Computed values

With DFT (r2SCAN), we obtain for the (0001) NiAs-type molybdenum mononitride surface (P6$_3$/mmc) (top layer half a plane of N, then Mo) a scalar surface stress ½ Tr f (positive if tensile) of 0.7 N/m.

Calculations on LuVO3 (Pnma) with r2SCAN+U yield a volume of 10.9 Å^3/atom.